At the MS2 level, CuAg2AsTe4 (I-4) shows a density of states within about 0.2 eV of the Fermi level of 0.236 states/eV per atom.
At the r2SCAN level, PdTe5 (P2/m) (+5.4% [100]/[010] shear strain) shows a density of states within about 0.2 eV of the Fermi level of 0.356 states/eV per atom, an energy relative to the unstrained cell of 5.953 meV/atom and a shear stress of 1.286 GPa.
At the PBEsol level, BaSrCuAs2 (Cmc21) shows a density of states within about 0.2 eV of the Fermi level of 0.615 states/eV per atom, a shear modulus (Hill average) of 22.18 GPa, a Young's modulus (Hill average) of 57.25 GPa, a Poisson's ratio (Hill average) of 0.291, a longitudinal speed of sound in a polycrystal of 3.732 km/s and a transverse speed of sound in a polycrystal of 2.028 km/s.
At the PBEsol level, ZrTiPbN2 (Cmcm) shows a density of states within about 0.2 eV of the Fermi level of 0.309 states/eV per atom.
According to r²SCAN+D3(BJ), Al2MgSr (R3m) has a density of states within about 0.2 eV of the Fermi level of 0.601 states/eV per atom and a mean Fermi velocity of 4.854 10⁵ m/s.
According to LDA, Zn2CuTi3 (P4mm) has a density of states within about 0.2 eV of the Fermi level of 0.848 states/eV per atom and a largest spin moment on one atom of 0.000 μB.
At the HSE06 level, Zr3Ge (Pm-3m) (on the lattice of Ti3Ge) shows a density of states within about 0.2 eV of the Fermi level of 0.698 states/eV per atom and a mean Fermi velocity of 5.373 10⁵ m/s.
According to HSE06, Cu2STe (P-4m2) (biaxially strained by +1.6% in the (100) plane) has a density of states within about 0.2 eV of the Fermi level of 0.459 states/eV per atom and a mean Fermi velocity of 5.877 10⁵ m/s.
At the r²SCAN+SOC level, Cu4NbMg (F-43m) shows a density of states within about 0.2 eV of the Fermi level of 0.737 states/eV per atom.
According to r²SCAN+rVV10, TiHf2N (P6_3/mmc) has a density of states within about 0.2 eV of the Fermi level of 0.777 states/eV per atom.
According to MS2, rock-salt scandium monoselenide (biaxially strained by -0.75% in the (110) plane) has a density of states within about 0.2 eV of the Fermi level of 0.574 states/eV per atom, a mean Fermi velocity of 6.918 10⁵ m/s, an energy relative to the unstrained cell of 1.531 meV/atom and a mean in-plane stress, positive in tension of -1.205 GPa.
At the SCAN level, SrAg2O2 (P-3m1) shows a density of states within about 0.2 eV of the Fermi level of 0.405 states/eV per atom.